Calculations on LaAg(CO3)2 [C2/c] with r2SCAN meta-GGA yield an electron Frohlich coupling of 3.71, an electron polaron binding of 175 meV, an electron polaron mass of 1.9 m_e, a hole Frohlich coupling of 14.1 and a mean longitudinal polar phonon of 45 meV.

With r2SCAN meta-GGA, we obtain for Na₂GeS₃ [P2₁/c] an electron Frohlich coupling of 2.10, an electron polaron binding of 60 meV, an electron polaron mass of 0.71 m_e, a hole Frohlich coupling of 3.13, a hole polaron binding of 90 meV and a hole polaron mass of 2.0 m_e.

With r2SCAN+rVV10 and r2SCAN, we obtain for ZrSe2 [R-3m] an electron Frohlich coupling of 1.17, an electron polaron binding of 32 meV, an electron polaron mass of 0.55 m_e, a hole Frohlich coupling of 1.03, a hole polaron binding of 27 meV and a hole polaron mass of 0.43 m_e.

Calculations on potassium pyrosulfate [C2/c] with r2SCAN meta-GGA yield an electron Frohlich coupling of 4.26, an electron polaron binding of 170 meV, an electron polaron mass of 1.7 m_e, a hole Frohlich coupling of 25.3 and a mean longitudinal polar phonon of 38 meV.